LuAlWO<sub>6</sub> (space group #149), keeping the LaAlWO<sub>6</sub> lattice
functional: HISS
calculated direct band gap: 5.332 eV

ScIn<sub>2</sub>N<sub>3</sub> (space group #164), (0001) in-plane biaxial strain of -0.5%
functional: GW (G₀W₀@HSE06)
calculated direct band gap: 2.292 eV

ScTaO<sub>4</sub> (space group #141)
functional: HSE06
calculated direct band gap: 5.621 eV

InAl2As2P (space group P3m1)
functional: QSGW
calculated direct band gap: 2.193 eV

Ga<sub>2</sub>AlPAs<sub>2</sub> (space group #156)
functional: RS-DDH
calculated direct band gap: 1.731 eV

Sn<sub>2</sub>SiS<sub>2</sub>Se<sub>4</sub> (space group #156)
functional: HISS
calculated direct band gap: 1.627 eV

CdInGaTe<sub>2</sub>S<sub>2</sub> (space group #1)
functional: PBE0
calculated direct band gap: 2.538 eV

K<sub>3</sub>VO<sub>4</sub> (space group #121), (001)-plane biaxial strain: +2%, cell clamped out of plane
functional: HSE06
calculated direct band gap: 5.098 eV